When an adlayer of CO on Si-terminated TaSi2(10-12) (1.53 nm² cell) is calculated with optB88-vdW//rev-vdW-DF2 (remark: not checked against measurements), the mean adsorption energy per adsorbate at 0.7 per nm² (negative values mean binding) is -1.38 eV, the mean adsorption energy per adsorbate at 2.0 per nm² (negative values mean binding) is -1.36 eV, the mean adsorption energy per adsorbate at 3.9 per nm² (negative values mean binding) is -1.31 eV, the mean adsorption energy per adsorbate at 5.9 per nm² (negative values mean binding) is -1.21 eV, the mean adsorption energy per adsorbate at 9.8 per nm² (negative values mean binding) is -0.87 eV and the mean adsorption energy per adsorbate at 13.1 per nm² (negative values mean binding) is -0.70 eV.